formula	symmetry	theory	lattice parameter along the a axis [Å]	unit-cell edge length c [Å]
ScZrN	P3m1	r²SCAN	3.249	5.346